{"compound": "Co1 Cu1 Pt4 Ru2", "space_group": "P4/mmm, no. 123", "system": "ε_biax = -1.5% in the (001) plane, all other strains zero", "method": "DFT (PBEsol)", "remark": "doubtful", "magnetocrystalline anisotropy per atom (positive favours an easy axis over an easy plane) [meV atom⁻¹]": -0.159}
{"compound": "Pd2Si (palladium silicide)", "space_group": "P-62m, no. 189", "system": "-1.5% [11-20] uniaxial strain", "method": "TM", "density of states N(E) averaged over approximately EF ± 0.2 eV [states/eV per atom]": 0.217}
{"compound": "ordered Cd0.5Zn0.5Pd", "space_group": "Fm-3m, no. 225", "method": "HSE06 hybrid DFT", "minimum optical phonon frequency ω_min at the Γ point (imaginary modes negative) [1/cm]": 117.6}
{"compound": "LiSc4Ir2", "space_group": "R-3m", "method": "HISS", "remark": "doubtful: it relaxed to a cell whose proportions differ from the given one's by over 8%", "mean atomic volume [Å3/atom]": 19}
{"compound": "Pb1 Pd6 Sb1", "space_group": "Cm, no. 8", "method": "TM", "remark": "doubtful: it includes the strain energy of another functional's geometry", "formation energy from the elements [eV per atom]": -0.4}
{"compound": "Ca1 P1 Pd1", "space_group": "P6_3/mmc, no. 194", "system": "ε_biax = +2% in the (10-10) plane, all other strains zero", "method": "SCAN", "density of states N(E) averaged over approximately EF ± 0.2 eV [states/eV per atom]": 0.572}
{"compound": "Hf4TiS5Se5", "space_group": "P3m1", "system": "+2% biaxial strain in the (0001) plane, other dimensions held", "method": "r2SCANh", "calculated bandgap energy [eV]": 1.0}
{"compound": "CaLaIrZn", "space_group": "Amm2", "system": "-0.75% uniaxial strain along [001]", "method": "DFT (PBEsol)", "mean atomic volume [Å3/atom]": 24}